Computed values

[r²SCAN-L] orthorhombic Ga2Mg3Pd3 [Cmcm, #63] (remark: doubtful: it includes the strain energy of another functional's geometry): formation energy = -0.53 eV atom⁻¹
[SevenNet-0 (machine-learned potential)] orthorhombic NiZr3 [Cmcm, #63]: formation energy = -0.22 eV atom⁻¹
[HSE06] hexagonal PtTe2Ti6 [P-62m, #189] (remark: doubtful: it includes the strain energy of another functional's geometry): formation energy = -0.65 eV atom⁻¹
[PBEsol] tetragonal Ca2MgSr2 [I4/mmm, #139]: formation energy = -0.01 eV atom⁻¹
[PBEsol] Ca2Pd3Ag [R-3m]: formation energy = -0.60 eV atom⁻¹
[LDA] tetragonal Ag6GeO8S [I4_1/amd, #141] (remark: doubtful: it includes the strain energy of another functional's geometry): formation energy = -0.88 eV atom⁻¹
[vdW-DF] tetragonal LuO8ScV2 [I-4, #82] (remark: doubtful: it includes the strain energy of another functional's geometry): formation energy = -3.14 eV atom⁻¹
[r²SCAN] Be3ZnTe3S [R3m]: formation energy = -0.59 eV atom⁻¹
[SevenNet-0 (machine-learned potential)] hexagonal Al3RuTa2 [P6_3/mmc, #194]: formation energy = -0.48 eV atom⁻¹
[optB86b-vdW] Rh3Bi2Se2 [C2/m] (remark: doubtful: it includes the strain energy of another functional's geometry): formation energy = -0.32 eV atom⁻¹
[PBEsol] trigonal CMo4N4Ta [P3m1, #156]: formation energy = -0.63 eV atom⁻¹
[MACE-MPA-0 (machine-learned potential)] BaSrOsRhO6 [R3]: formation energy = -1.81 eV atom⁻¹